Task: estimate the DD-PBE0 result for F_i in low-density a-InGaZnO4 (ρ = 4.75 g/cm³) (remark: a learned potential made the glass; not checked against measurements; a lower hop is often missed; one hop doesn't show how mobile it is).
Answer: σ(E_a) over sites, lowest single hop of F, q = -1 0.47 eV

Q: What does HISS give for two H trapped at one O vacancy in amorphous Ga–Zn–O with an Ga:Zn cation ratio of 1:5 (remark: a learned potential made the glass; not checked against measurements)?
A: The standard deviation across sites of the lowest single-step barrier for H2 formation from two metal-bound H atoms in charge state 0 is 0.40 eV.